hydroxylated monoclinic HfO<sub>2</sub> (-111) with terminal and bridging OH densities of 2.3 and 2.3 nm⁻² respectively, reaction O-Mg(C5H5)* + H2O → O-Mg(OH)* + CpH (co-reactant's ligand exchange; following O-H* + MgCp2 → O-Mg(C5H5)* + CpH; the grafted Mg is bonded to two O and one OH of the surface), computational cell spanning 1.31 nm^2; HSE06-D3(BJ)//r2SCAN+rVV10 (remark: r2SCAN+rVV10 missed its lab check on barriers; a higher saddle may lie on the way; the barrier may be largely the molecule's release from another site; the saddle covers only a later part of the step; the saddle covers only part of the step); reverse barrier from the adsorbed products 0.59 eV
aqueous conversion of [Co(CH2N5)(OH)(H2O)4]⁺ (octahedral, singlet, ligand bound by 1 ring N) to [Co(CH3N5)(OH)2(H2O)3]⁺ (octahedral, singlet, ligand bound by 1 ring N, protonated at ring N), balanced by liquid water; ligand, in any protonation state: 5-aminotetrazolate; LC-ωPBE-D3(BJ)/SMD//B3LYP-D4 with no outer waters (remark: not checked against measurements; a structure keeps a stray imaginary mode); Gibbs energy change under standard-state conditions at 25 °C -1.2 kJ/mol